First-principles data

Fe₅Rh [Cmmm] | r2SCAN | volume dependence of the magnetic moment, ∂ln m/∂ln V: 0.47 | bulk modulus under hydrostatic loading: 190 GPa
GdNi₃ [R3̄m] | r2SCAN | volume dependence of the magnetic moment, ∂ln m/∂ln V: 0.43 | bulk modulus under hydrostatic loading: 139 GPa
PdF₃ (palladium(II,IV) fluoride) [P321] | r2SCAN | volume dependence of the magnetic moment, ∂ln m/∂ln V: -1.70 | bulk modulus under hydrostatic loading: 16.0 GPa
AgMn₄S₈ [F4̄3m] | r2SCAN | volume dependence of the magnetic moment, ∂ln m/∂ln V: 0.76 | bulk modulus under hydrostatic loading: 61.9 GPa
NiPdPtCu [P4mm] | r2SCAN | volume dependence of the magnetic moment, ∂ln m/∂ln V: 0.48 | bulk modulus under hydrostatic loading: 200 GPa
V₆CrCo [Pm3̄] | r2SCAN | volume dependence of the magnetic moment, ∂ln m/∂ln V: 8.93 | bulk modulus under hydrostatic loading: 197 GPa
VPd₂ [Immm] | r2SCAN | volume dependence of the magnetic moment, ∂ln m/∂ln V: 2.45 | bulk modulus under hydrostatic loading: 177 GPa
Mn₂Ni₉As [P4/mmm] | r2SCAN | volume dependence of the magnetic moment, ∂ln m/∂ln V: 0.75 | bulk modulus under hydrostatic loading: 189 GPa
Cr₂RuRh [Pmmn] | r2SCAN | volume dependence of the magnetic moment, ∂ln m/∂ln V: 1.52 | bulk modulus under hydrostatic loading: 196 GPa
Ni₈RhS₈ [Fm3̄m] | r2SCAN | volume dependence of the magnetic moment, ∂ln m/∂ln V: 1.27 | bulk modulus under hydrostatic loading: 125 GPa
Cr3Nb(PO4)6 [R3] | r2SCAN+U | volume dependence of the magnetic moment, ∂ln m/∂ln V: 1.12 | bulk modulus under hydrostatic loading: 57.1 GPa
CrNi6Zn [P4/mmm] | r2SCAN | volume dependence of the magnetic moment, ∂ln m/∂ln V: 2.24 | bulk modulus under hydrostatic loading: 194 GPa
VCoRh2 [P4/mmm] | r2SCAN | volume dependence of the magnetic moment, ∂ln m/∂ln V: 2.10 | bulk modulus under hydrostatic loading: 222 GPa
CrRh₆Pt [P4/mmm] | r2SCAN | volume dependence of the magnetic moment, ∂ln m/∂ln V: 2.84 | bulk modulus under hydrostatic loading: 250 GPa
Sc6ZrSn [P4/mmm] | r2SCAN | volume dependence of the magnetic moment, ∂ln m/∂ln V: 0.94 | bulk modulus under hydrostatic loading: 62.6 GPa
Ti2Co2IrPtAl2 [P-4m2] | r2SCAN | volume dependence of the magnetic moment, ∂ln m/∂ln V: 0.75 | bulk modulus under hydrostatic loading: 199 GPa
Ti6CrSb2 [P-62m] | r2SCAN | volume dependence of the magnetic moment, ∂ln m/∂ln V: 6.60 | bulk modulus under hydrostatic loading: 104 GPa
Sc₃Co₄P₄ [Immm] | r2SCAN | volume dependence of the magnetic moment, ∂ln m/∂ln V: 6.49 | bulk modulus under hydrostatic loading: 162 GPa
Ti2VO5 [Cmcm] | r2SCAN+U | volume dependence of the magnetic moment, ∂ln m/∂ln V: 0.23 | bulk modulus under hydrostatic loading: 190 GPa
Nb5S8 [P312] | r2SCAN+rVV10 | volume dependence of the magnetic moment, ∂ln m/∂ln V: 1.17 | bulk modulus under hydrostatic loading: 77.0 GPa
Mn₃Rh₃Pt₂ [Cmmm] | r2SCAN | volume dependence of the magnetic moment, ∂ln m/∂ln V: 0.62 | bulk modulus under hydrostatic loading: 193 GPa
V₆MnRu [Amm2] | r2SCAN | volume dependence of the magnetic moment, ∂ln m/∂ln V: 19.1 | bulk modulus under hydrostatic loading: 159 GPa
La₉In₃C₂ [P3̄m1] | r2SCAN | volume dependence of the magnetic moment, ∂ln m/∂ln V: 1.35 | bulk modulus under hydrostatic loading: 44.2 GPa
Mn₃ZnC [Pm3̄m] | r2SCAN | volume dependence of the magnetic moment, ∂ln m/∂ln V: 0.75 | bulk modulus under hydrostatic loading: 119 GPa
HfMnPt₆ [P4/mmm] | r2SCAN | volume dependence of the magnetic moment, ∂ln m/∂ln V: 0.40 | bulk modulus under hydrostatic loading: 236 GPa
VCo₂Rh [P4/mmm] | r2SCAN | volume dependence of the magnetic moment, ∂ln m/∂ln V: 1.76 | bulk modulus under hydrostatic loading: 205 GPa
La₁₂Mn₅C₁₅ [P6̄2m] | r2SCAN | volume dependence of the magnetic moment, ∂ln m/∂ln V: 2.37 | bulk modulus under hydrostatic loading: 96.5 GPa
Mg3Fe3O8 [R-3m] | r2SCAN+U | volume dependence of the magnetic moment, ∂ln m/∂ln V: 0.23 | bulk modulus under hydrostatic loading: 168 GPa
CaFe₂Al₂C [P4/mmm] | r2SCAN | volume dependence of the magnetic moment, ∂ln m/∂ln V: 1.77 | bulk modulus under hydrostatic loading: 96.5 GPa
Co2Ni8Rh [C2/m] | r2SCAN | volume dependence of the magnetic moment, ∂ln m/∂ln V: 0.60 | bulk modulus under hydrostatic loading: 223 GPa
CaFe₄Sn₆ [I4̄2m] | r2SCAN | volume dependence of the magnetic moment, ∂ln m/∂ln V: 1.39 | bulk modulus under hydrostatic loading: 61.0 GPa
Ti₆CoIn₂ [P6̄2m] | r2SCAN | volume dependence of the magnetic moment, ∂ln m/∂ln V: 3.20 | bulk modulus under hydrostatic loading: 108 GPa